DFT results

Formula, Space group, Theory, "Electrons per atom (filled shells, Ac 6d)", "Band centre from the valence band top (filled shells, Ac 6d) [eV]", "Electrons per atom (filled shells, Ac 5f)", "Band centre from the valence band top (filled shells, Ac 5f) [eV]", "Electrons per atom (filled shells, Nb 4d)", "Band centre from the valence band top (filled shells, Nb 4d) [eV]"
LiAcNbN3, No. 15, DFT-r2SCAN, 1.3, -2.55, 0.4, -1.97, 2.9, -3.39